First-principles data

unmodified platinum (111), ordered monolayer of the thiol C11H25NS (R-SH → RS* + ½ H2, R = 11-aminoundecyl), Γ = 5 molecules nm⁻², 1/cell
functional: r2SCAN+rVV10 on rev-vdW-DF2 geometries
remark: not checked against measurements
ΔE<sub>rxn</sub> per molecule (vs uncoated surface + gas, negative if favourable): -2.54 eV
work function Φ of the uncoated substrate: 5.84 eV

bare (110) surface of RuAl, ordered monolayer of the carboxylic acid C12H25NO2 (R-COOH → RCOO* + ½ H2, R = 11-aminoundecyl), Γ = 3.99 molecules nm⁻², 1/cell
functional: BEEF-vdW on rev-vdW-DF2 geometries
remark: not checked against measurements; r2SCAN+rVV10's magnetism here may be an artefact
ΔE<sub>rxn</sub> per molecule (vs uncoated surface + gas, negative if favourable): -1.94 eV
work function Φ of the uncoated substrate: 4.90 eV